AlPt3Mg3 (Cmmm)
functional: r2SCAN
permittivity at 633 nm (ε1): -9.6
permittivity at 633 nm (ε2): 10

NiY2B4O10 (P21/c)
functional: r²SCAN+U
elastic constant (C44): 134 GPa
elastic constant (C55): 130 GPa
elastic constant (C66): 114 GPa
elastic constant (C15): -1.2 GPa
elastic constant (C25): -4.5 GPa
elastic constant (C35): 3.3 GPa

BaIrGe2 (Cmcm)
functional: r2SCAN
unscreened plasma energy of free electrons: 3.85 eV
least unscreened plasma energy over polarisations: 2.20 eV
lowest plasmon: 12.11 eV
plasmonic quality −ε1/ε2 at 633 nm: 0.14
sunlight absorbed by an opaque piece: 46 %
daylight through a 10 nm film: 36 %

UCrBiO6 (P-31c)
functional: r²SCAN+U
mean Bader charge (Bi): 2.08 e
mean Bader charge (Cr): 1.87 e
mean Bader charge (U): 2.98 e
mean Bader charge (O): -1.16 e